First-principles data

| Crystal | Symmetry | System | Functional | Remark | Result |
|---|---|---|---|---|---|
| CrCu3 | I4/mmm | - | PBEsol+DMFT | - | largest local d moment surviving at long times in the paramagnet 4.142 Bohr magnetons; max. d-shell μ_inst 4.254 Bohr magnetons |
| TaNi₂Al₅ | I4/mmm, No. 139 | under 6 GPa pressure | PBEsol+DMFT | - | largest local d moment surviving at long times in the paramagnet 0.034 Bohr magnetons; max. d-shell μ_inst 0.908 Bohr magnetons; m*/m_band 1.048 |
| ScCrC₂ | P4/nmm, No. 129 | - | PBEsol+DMFT | - | largest local d moment surviving at long times in the paramagnet 0.207 Bohr magnetons; max. d-shell μ_inst 1.871 Bohr magnetons; m*/m_band 1.155 |
| Hf3Ti5C4S2O2 | Pm | on the lattice of Hf3Zr5C4S2O2 | PBEsol+DMFT | - | largest local d moment surviving at long times in the paramagnet 0.139 Bohr magnetons; max. d-shell μ_inst 1.555 Bohr magnetons; m*/m_band 1.190 |
| MnAu₅ | Amm2, No. 38 | - | PBEsol+DMFT | not the ground state | largest local d moment surviving at long times in the paramagnet 3.884 Bohr magnetons; max. d-shell μ_inst 3.966 Bohr magnetons |
| V₃FeAl₂C₂ | P3m1, No. 156 | biaxial ε∥ = +1%, (0001) plane | PBEsol+DMFT | - | largest local d moment surviving at long times in the paramagnet 0.983 Bohr magnetons; max. d-shell μ_inst 1.930 Bohr magnetons; m*/m_band 1.884 |
| Fe2NiSn3 | Cmmm | - | PBEsol+DMFT | - | largest local d moment surviving at long times in the paramagnet 1.371 Bohr magnetons; max. d-shell μ_inst 2.116 Bohr magnetons; m*/m_band 3.386 |
| CdMn₃Se₂Te₂ | R3m, No. 160 | - | PBEsol+DMFT | not the ground state | largest local d moment surviving at long times in the paramagnet 4.478 Bohr magnetons; max. d-shell μ_inst 4.523 Bohr magnetons |
| BaCrPO₆ | P312, No. 149 | with the lattice vectors of BaMoPO₆ | PBEsol+DMFT | - | largest local d moment surviving at long times in the paramagnet 1.143 Bohr magnetons; max. d-shell μ_inst 1.888 Bohr magnetons; m*/m_band 3.205 |
| FeNi₄PdSb | P4/mmm, No. 123 | - | PBEsol+DMFT | - | largest local d moment surviving at long times in the paramagnet 2.749 Bohr magnetons; max. d-shell μ_inst 2.895 Bohr magnetons |
| C40 CrSi2 | P6222 | - | PBEsol+DMFT | - | largest local d moment surviving at long times in the paramagnet 0.042 Bohr magnetons; max. d-shell μ_inst 1.801 Bohr magnetons |
| Co2WAl2 | I4/mmm | - | PBEsol+DMFT | - | largest local d moment surviving at long times in the paramagnet 0.625 Bohr magnetons; max. d-shell μ_inst 1.481 Bohr magnetons; m*/m_band 1.842 |
| ReVS₄ | R3m, No. 160 | - | PBEsol+DMFT | - | largest local d moment surviving at long times in the paramagnet 0.401 Bohr magnetons; max. d-shell μ_inst 1.826 Bohr magnetons; m*/m_band 1.122 |
| Ti₂MoWPt₂Al₁₀ | Fmm2, No. 42 | under 5 GPa pressure | PBEsol+DMFT | - | largest local d moment surviving at long times in the paramagnet 0.205 Bohr magnetons; max. d-shell μ_inst 1.702 Bohr magnetons; m*/m_band 1.098 |
| BaScRhO₆ | P-31c, No. 163 | - | PBEsol+DMFT | - | largest local d moment surviving at long times in the paramagnet 0.630 Bohr magnetons; max. d-shell μ_inst 1.663 Bohr magnetons |
| Pd5Al | P4/mmm | - | PBEsol+DMFT | - | largest local d moment surviving at long times in the paramagnet 0.102 Bohr magnetons; max. d-shell μ_inst 0.689 Bohr magnetons; m*/m_band 1.158 |
| Ta2WVS8 | Imm2 | at 1 GPa | PBEsol+DMFT | - | largest local d moment surviving at long times in the paramagnet 0.322 Bohr magnetons; max. d-shell μ_inst 1.813 Bohr magnetons; m*/m_band 1.091 |
| RhNi₃Pd₂ | P4/mmm, No. 123 | - | PBEsol+DMFT | - | largest local d moment surviving at long times in the paramagnet 0.602 Bohr magnetons; max. d-shell μ_inst 1.290 Bohr magnetons; m*/m_band 1.943 |
| C₁₀H₂CuF₁₂O₄ | P-1, No. 2 | under 4 GPa pressure | PBEsol+DMFT | - | largest local d moment surviving at long times in the paramagnet 0.829 Bohr magnetons; max. d-shell μ_inst 0.931 Bohr magnetons |
| RuCo₂GeSi₂ | Amm2, No. 38 | uniaxial [001] strain of +2% | PBEsol+DMFT | - | largest local d moment surviving at long times in the paramagnet 0.313 Bohr magnetons; max. d-shell μ_inst 1.398 Bohr magnetons; m*/m_band 1.449 |
| RuCo₂NiIrAl₅ | Amm2, No. 38 | - | PBEsol+DMFT | - | largest local d moment surviving at long times in the paramagnet 0.199 Bohr magnetons; max. d-shell μ_inst 1.345 Bohr magnetons; m*/m_band 1.319 |
| CrFe₅Al₂ | I4/mmm, No. 139 | uniaxial [001] strain of -2.4% | PBEsol+DMFT | - | largest local d moment surviving at long times in the paramagnet 1.981 Bohr magnetons; max. d-shell μ_inst 2.415 Bohr magnetons |
| MnFeGe | Pmmn | +2.4% biaxial strain in the (001) plane | PBEsol+DMFT | - | largest local d moment surviving at long times in the paramagnet 2.886 Bohr magnetons; max. d-shell μ_inst 3.200 Bohr magnetons |
| RuBi2AlO6 | R-3 | - | PBEsol+DMFT | - | largest local d moment surviving at long times in the paramagnet 0.894 Bohr magnetons; max. d-shell μ_inst 1.363 Bohr magnetons |
| CrFe₅Pd₂ | I4/mmm, No. 139 | - | PBEsol+DMFT | - | largest local d moment surviving at long times in the paramagnet 1.514 Bohr magnetons; max. d-shell μ_inst 2.274 Bohr magnetons; m*/m_band 3.027 |
| Fe₆CGe₂ | P-62m, No. 189 | - | PBEsol+DMFT | - | largest local d moment surviving at long times in the paramagnet 1.516 Bohr magnetons; max. d-shell μ_inst 2.139 Bohr magnetons; m*/m_band 3.336 |
| NiVO₄ | P2/c, No. 13 | under 3 GPa pressure | PBEsol+DMFT | - | largest local d moment surviving at long times in the paramagnet 0.825 Bohr magnetons; max. d-shell μ_inst 1.400 Bohr magnetons; m*/m_band 2.817 |
| CoNi₄Cu₃ | P3m1, No. 156 | with the lattice vectors of CoAg₄Cu₃ | PBEsol+DMFT | - | largest local d moment surviving at long times in the paramagnet 1.337 Bohr magnetons; max. d-shell μ_inst 1.786 Bohr magnetons; m*/m_band 2.947 |
| TiFe₃Al₂ | P4/mmm, No. 123 | - | PBEsol+DMFT | - | largest local d moment surviving at long times in the paramagnet 0.813 Bohr magnetons; max. d-shell μ_inst 1.809 Bohr magnetons; m*/m_band 1.720 |
| HfNbCGe | P-3m1, No. 164 | - | PBEsol+DMFT | - | largest local d moment surviving at long times in the paramagnet 0.074 Bohr magnetons; max. d-shell μ_inst 1.692 Bohr magnetons; m*/m_band 1.036 |
| La4RuZn3 | Pmm2 | - | PBEsol+DMFT | - | largest local d moment surviving at long times in the paramagnet 0.081 Bohr magnetons; max. d-shell μ_inst 1.480 Bohr magnetons; m*/m_band 1.017 |
| VMnIr2 | P4/mmm | - | PBEsol+DMFT | - | largest local d moment surviving at long times in the paramagnet 1.636 Bohr magnetons; max. d-shell μ_inst 2.531 Bohr magnetons; m*/m_band 2.720 |